Calculated properties

a-InGaZnO<sub>4</sub> cooled at a rate of 270 × 10¹² K/s, H atom (neighbours Zn at 1.66 Å (which has 3 O), Zn at 1.69 Å (3 O); nearest O at 2.78 and 2.81 Å) at an O vacancy holding one H (charge 0; as H on metal; the missing O was bonded to 1 In and 3 Zn; nearest metals Zn at 1.9 Å, Zn at 2.1 Å, Zn at 2.3 Å, In at 2.5 Å and Ga at 3.7 Å) by LAK on r2SCAN geometries (remark: not checked against measurements; a learned potential made the glass; the structure isn't a minimum in HSE06; this form is never the stable one in HSE06) => isotropic ¹H HFCC 29.9 MHz, ¹H hyperfine coupling tensor principal component (smallest in magnitude) 26.8 MHz, principal hyperfine parameter A<sub>ii</sub> of ¹H (second largest in magnitude) 27.2 MHz, principal value of A(¹H) with the largest magnitude 35.7 MHz